Ca2Sr2IrO6 in R-3c, random alloy
functional: HSE06 hybrid DFT
theoretical band gap Eg: 1.37 eV

SnSiS3 in P21/c, (010) surface, ending in S over Sn
functional: r²SCAN+rVV10
S surface-atom displacement along the outward normal, referenced to the slab center: 0.00 angstrom

Bi2Ti2O7 (bismuth pyrotitanate) in C2/m, vacant oxygen site (Va_O), site 8j at 0.23 0.33 0.74
functional: DD-RSH-CAM
remark: further charges may be stable
transition level ε(0/+2) measured from the VBM: 3.66 eV
transition level ε(0/+2) measured down from the CBM: 0.83 eV
transition level ε(-1/0) measured from the VBM: 3.80 eV
transition level ε(-1/0) measured down from the CBM: 0.69 eV
transition level ε(-2/-1) measured from the VBM: 4.38 eV
transition level ε(-2/-1) measured down from the CBM: 0.11 eV

Sr3ZnNb2O9 (strontium zinc niobate) in P-3m1, (01-11)-oriented surface, top layer Sr2O2 (out of Sr3O3), then ZnNb2O6 and, on the other side, top layer SrO (out of Sr3O3), then ZnNb2O6
functional: r2SCAN meta-GGA
surface energy γ̄ (mean of top and bottom surfaces): 1.06 J m⁻²
directionally averaged mean tensile surface stress f: 1.1 N/m

Sr3(BO3)P in P63/mmc
functional: r2SCAN meta-GGA
E_hull: 0.0 meV/atom
cohesive energy (E_coh): 5.51 eV atom⁻¹
ρ: 3.83 g/cm³

GdO2 (11-1) surface in C2/m, top layer O, then O and Gd, from the bulk band edges
functional: r2SCAN meta-GGA
E_vac − E_CBM: 1.81 eV

21R-SiC in R3m, B on C's site, site 3a at 0 0 0.04
functional: r²SCAN with HSE06 band edges
number of unpaired electrons in the +1 charge state: 0.00
number of unpaired electrons in the 0 charge state: 1
number of unpaired electrons in the -1 charge state: 0.00

LaGe5 in Immm, (011) surface, ending in Ge over Ge and Ge
functional: r2SCAN meta-GGA
E_vac − EF: 4.54 eV

Sr3CaGe2 (011) surface in Ibam, top layer Ge, then Sr, from the bulk band edges
functional: HSE06 hybrid DFT
E_vac − E_CBM: 2.83 eV

YAgTe2 (100) surface in P-421m, top layer Te, then YAg, from the bulk band edges
functional: r²SCAN+rVV10
IP: 5.65 eV

Sr3WO6 in R-3, interstitial O
functional: HSE06 hybrid DFT
transition level ε(+1/+2) measured from the VBM: 0.69 eV
transition level ε(+1/+2) measured down from the CBM: 4.05 eV
transition level ε(0/+1) measured from the VBM: 1.41 eV
transition level ε(0/+1) measured down from the CBM: 3.32 eV
transition level ε(-2/0) measured from the VBM: 2.78 eV
transition level ε(-2/0) measured down from the CBM: 1.95 eV

LiAuF4 in C2/c, interstitial Cu, in the growth that favours it most
functional: r²SCAN with HSE06 band edges
defect formation energy at mid-gap: 1.91 eV

Ba2Ga6O11 in Pnnm, chlorine-for-oxygen substitution (Cl_O), site 4g at 0.06 0.3 0
functional: DD-RSH-CAM
remark: further charges may be stable
transition level ε(-1/+1) measured from the VBM: 5.45 eV
transition level ε(-1/+1) measured down from the CBM: 0.83 eV

LaZnSbO in P4/nmm, (100) surface, ending in LaZnSbO over LaZnSbO, from the bulk band edges
functional: HSE06 hybrid DFT
E_vac − E_CBM: 2.90 eV

SrCuSbOSe2 in P21/m, (100) surface, ending in Se over Sb, from the bulk band edges
functional: HSE06 hybrid DFT
IP: 5.66 eV

sinoite (disilicon dinitride oxide), tantalum-for-silicon substitution (Ta_Si)
functional: r²SCAN with HSE06 band edges
transition level ε(0/+1) measured from the VBM: 3.85 eV
transition level ε(0/+1) measured down from the CBM: 2.76 eV
transition level ε(-3/-2) measured from the VBM: 6.32 eV
transition level ε(-3/-2) measured down from the CBM: 0.29 eV

In2GeSe (001) surface in I-42d, top layer half a plane of In, then GeSe, from the bulk band edges
functional: HSE06 hybrid DFT
IP: 4.84 eV

K3NaP2O6F2 (0001) surface in P-3m1, top layer half a plane of K, then F, from the bulk band edges
functional: HSE06 hybrid DFT
IP: 5.97 eV

Ba2CuO3 in Immm
functional: r2SCAN meta-GGA
net spin moment: 0.00 μ_B/atom

Sr2Ni4InSb3 (112) surface in P-4m2, top layer NiSb, then Sr2Ni2InSb
functional: r2SCAN meta-GGA
Ni surface-atom displacement along the outward normal, referenced to the slab center: -0.35 angstrom
Sb surface-atom displacement along the outward normal, referenced to the slab center: -0.08 angstrom

m-hafnium(IV) oxide, lutetium–nitrogen complex (Lu_Hf–N_O)
functional: HSE06 hybrid DFT
remark: the host may rearrange around Lu_Hf–N_O(+3)
total magnetization for charge state q = +3: 1 μ_B

Al3.5Ru0.5C3 in R-3m, random alloy
functional: r2SCAN meta-GGA
cell volume per atom: 11.6 Å³/atom

CaAuP in P63/mmc, (0001) surface, ending in half a plane of Ca over AuP
functional: r2SCAN meta-GGA
Ca surface-atom displacement along the outward normal, referenced to the slab center: -0.41 angstrom

2H-WSe2 in P63/mmc, Cl on Se's site next to a vacancy of W
functional: HSE06 hybrid DFT
remark: at or just beyond a band edge in HSE06
transition level ε(0/+1) measured from the VBM: 0.00 eV
transition level ε(0/+1) measured down from the CBM: 1.44 eV